First-principles data

Compound	Space group	Case	experimental value	Theory	Work function Φ [eV]
hcp Tm(0001) surface	No. 194	-	Tm (hcp, P63/mmc): work function 3.12 eV (thermionic)	r2SCAN+rVV10	3.78
AlB2-type MgB2(0001) surface	-	-	-	PBEsol	3.55
Hf3OsCu2(11-20) surface	No. 164	-	-	r2SCAN	4.12
Sc2TlS(10-14) surface	No. 166	-	-	r2SCAN	3.39
Sc5Ga2Sb	I4/mcm	(114) surface	-	r2SCAN+rVV10	3.70
Co7Al3	C2/m	(010) surface	-	r2SCAN	4.84
SrPd3Bi2	C2/m	(20-1) surface	-	r2SCAN+rVV10	2.96
LuPt2Si2	I4/mmm	(101) surface	-	r2SCAN	3.73
Hg8Bi(2-12) surface	No. 2	-	-	r2SCAN+rVV10	4.25
BaIrIn6	Immm	(011) surface	-	r2SCAN	2.76
MgZr5Ru6(01-13) surface	No. 164	-	-	r2SCAN	4.07
CaRhAs2(310) surface	No. 62	-	-	r2SCAN+rVV10	4.35
CaPdSn2(021) surface	No. 63	-	-	r2SCAN	3.22
SrPtIn4(010) surface	No. 63	-	-	r2SCAN	4.05
Mg2Pt(101) surface	No. 140	-	-	r2SCAN	3.89
Ti3N2(130) surface	No. 71	-	-	r2SCAN	3.23